First-principles data

Calculations on a surface Hf atom (bonded to 6 O, and to O of the adsorbate; 1.8 Å below the adsorbate-free surface's top heavy atom; one of 2 alike) beside reacted tBuCOOH (split into C5H9O2 (on Hf) and H (on O)) on hydroxylated monoclinic HfO2(-111), with 2.3 terminal OH and 2.3 bridging OH per nm² (coverage 0.76 per nm²) with PBEsol ΔSCF on r2SCAN+rVV10 geometries (remark: its lab check passed, but had no case like this; other products may be lower; less sure for a transition metal in a compound) yield a ΔE_B(Hf 4f7/2) relative to the substrate line of 0.10 eV.